- amorphous oxide of In and Zn in the atomic ratio 2:1, In atom (bonded to 6 O; 2.67 Å from the defect) at two interstitial H from a split H2 (charge 0; as one H on metal and a hydroxyl; the metals nearest to either H are Zn at 1.6 Å, Zn at 1.7 Å, In at 2.6 Å, Zn at 2.6 Å and In at 2.6 Å): r2SCAN meta-GGA (remark: not checked against measurements; a learned potential made the glass; with the core hole its sign may differ) initial-state In 1s core-level binding energy shift relative to the In average in the defect-free film 0.10 eV, initial-state contribution to the In 1s binding energy shift, referenced to the same atom with no defect present 0.29 eV